| Crystal | Symmetry | Case | Method | Remark | Result |
|---|---|---|---|---|---|
| ZrSnSe4 | P2/m | (100)-plane biaxial strain: +1.5% | DFT (PBE) | doubtful: the k-mesh, or the interpolation on it, may be too coarse | electronic DOS in a window of about ±0.2 eV centered on the Fermi energy 0.225 states/eV per atom |
| 1T-TiSSe | - | - | rev-vdW-DF2 | - | volume per atom 20.2 A^3/atom |